1. m-hafnia, defect pair of a N interstitial and a Zr-on-Hf substitution (N(i)–Zr(Hf)), charge +1, atom: N with 2 O at 1.46 to 1.51 Å, 1 Zr at 2.16 Å and 1 Hf at 2.45 Å, part of the defect: DFT (r2SCAN) Bader charge of N (ground state) -0.15 e
2. pristine AlN (10-10) facet, surface N atom (bonded to 3 Al, and to Hf of the adsorbate; level with the adsorbate-free surface's top heavy atom) beside intact adsorbed Hf(NEtMe)4, adsorbed at a surface density of 0.59 × 10¹⁴ per cm²: r2SCAN on r2SCAN+rVV10 geometries (remark: partly dissociated, with a bond stretched by over 18%; at best metastable, as a reacted form is lower) Bader charge of N (ground state) -2.23 e, Bader charge of N (with the core hole, counting its charge) -1.68 e